At the PBEsol level, V_{Sb}^0 in HfNi6Sb [P4/mmm] (calculated in a cell of 32 atoms) shows an electronic DOS in a window of about ±0.4 eV centered on the Fermi energy of 0.815 states/eV per atom.
According to PBEsol, V_{Hf}^0 in Hf2AgZn2 [P4/mbm] (calculated in a cell of 30 atoms) has an electronic DOS in a window of about ±0.4 eV centered on the Fermi energy of 0.702 states/eV per atom.
At the PBEsol level, V_{Zr}^0 in Zr2Ti2CrN5 [I4/mmm] (calculated in a cell of 50 atoms) shows an electronic DOS in a window of about ±0.4 eV centered on the Fermi energy of 0.369 states/eV per atom, a near-E_F spin polarization of 7.86 %, a net spin magnetisation per cell of 13.33 μB and a maximum atom-resolved spin moment of 2.318 μB.
At the PBEsol level, vanadium incorporated on the Mn sublattice in Hf2MnFeIr2Al2 [P-4m2] (substitution level 1/4) (remark: doubtful) shows an electronic DOS in a window of about ±0.4 eV centered on the Fermi energy of 0.605 states/eV per atom, a near-E_F spin polarization of -1.32 %, a net spin magnetisation per cell of 2.534 μB and a maximum atom-resolved spin moment of 2.236 μB.
According to PBEsol, Ni substituting for Co in CoAgCu6 [P4/mmm] (1 in 4) has an electronic DOS in a window of about ±0.4 eV centered on the Fermi energy of 0.635 states/eV per atom, a near-E_F spin polarization of -45.85 %, a net spin magnetisation per cell of 3.236 μB and a maximum atom-resolved spin moment of 1.263 μB.
At the optB88-vdW level, V_{Pt}^0 (site 2 of 2) in Ru5Pt3 [Cmm2] (calculated in a cell of 32 atoms) shows an electronic DOS in a window of about ±0.4 eV centered on the Fermi energy of 1.176 states/eV per atom.
According to HSE06, Ni_{Pt}^0 (next to 12 Ni) in MnPt3Ni8 [P2/m] (calculated in a cell of 24 atoms) has an electronic DOS in a window of about ±0.4 eV centered on the Fermi energy of 0.300 states/eV per atom, a near-E_F spin polarization of -36.83 %, a net spin magnetisation per cell of 25.95 μB and a maximum atom-resolved spin moment of 4.095 μB.
At the SOGGA level, a neutral C vacancy in Ti6CO2 [Pnnm] (36-atom cell) shows an electronic DOS in a window of about ±0.4 eV centered on the Fermi energy of 0.736 states/eV per atom.
At the HSE06 level, a neutral Ge vacancy (site 3 of 6) in Sn3Ge7Si2 [C2] (36-atom cell) shows an electronic DOS in a window of about ±0.4 eV centered on the Fermi energy of 0.142 states/eV per atom.
According to r²SCAN, Pt_{Ni} (next to 7 Ni and 5 Ti) in Ti2Ni3 [Cmcm] (with 16.7% platinum) has an electronic DOS in a window of about ±0.4 eV centered on the Fermi energy of 0.717 states/eV per atom.
At the r²SCAN level, Sn substituting for Al (15-fold site) in Nb3CrAl2C2 [P3m1] (1 in 8) shows an electronic DOS in a window of about ±0.4 eV centered on the Fermi energy of 0.500 states/eV per atom.
At the r²SCAN level, V_{Al}^0 (site 4 of 7) in Ti4NbAl11 [P4mm] (calculated in a cell of 64 atoms) shows an electronic DOS in a window of about ±0.4 eV centered on the Fermi energy of 0.436 states/eV per atom.